Calculated properties

Formula; Space group; System; Method; Result
PbSnO2; P4mm; -; rev-vdW-DF2; "elastic stiffness coefficient c33 28.84 GPa; elastic stiffness coefficient c44 23.05 GPa; ν (Hill average) 0.269"
tetragonal ordered PbTe₀.₅S₀.₅; P4/mmm; -; PBE; "elastic stiffness coefficient c33 111.3 GPa; elastic stiffness coefficient c44 15.17 GPa; ν (Hill average) 0.254; polycrystalline longitudinal sound velocity 3.220 km/s; S-wave velocity of the polycrystalline material 1.850 km/s; Debye characteristic temperature from elastic data 193.4 K"
Cd2SnGeO6; R3; -; PBE; "elastic stiffness coefficient c33 182.5 GPa; elastic stiffness coefficient c44 70.43 GPa; ν (Hill average) 0.285; polycrystalline longitudinal sound velocity 5.888 km/s; S-wave velocity of the polycrystalline material 3.226 km/s; Debye characteristic temperature from elastic data 469.4 K"
MgCdSe2; P3m1; on the lattice of MgZnSe2; vdW-DF2; "elastic stiffness coefficient c33 88.23 GPa; elastic stiffness coefficient c44 9.91 GPa"
rhombohedral SiC (silicon carbide); R3̄m; -; PBEsol; "elastic stiffness coefficient c33 500.7 GPa; elastic stiffness coefficient c44 115.5 GPa"
LiInSeTe; P3m1; -; PBE; "elastic stiffness coefficient c33 52.52 GPa; elastic stiffness coefficient c44 7.02 GPa; ν (Hill average) 0.334; polycrystalline longitudinal sound velocity 3.073 km/s; S-wave velocity of the polycrystalline material 1.533 km/s; Debye characteristic temperature from elastic data 175.3 K"
trigonal InAl₂As₂Bi; P3m1; in the InAl₂As₂Sb lattice; PBEsol; "elastic stiffness coefficient c33 103.5 GPa; elastic stiffness coefficient c44 15.32 GPa; ν (Hill average) 0.352; polycrystalline longitudinal sound velocity 3.846 km/s; S-wave velocity of the polycrystalline material 1.836 km/s; Debye characteristic temperature from elastic data 206.2 K"
Sr2TlAsI2; P-6m2; -; PBE; "elastic stiffness coefficient c33 44.50 GPa; elastic stiffness coefficient c44 11.87 GPa"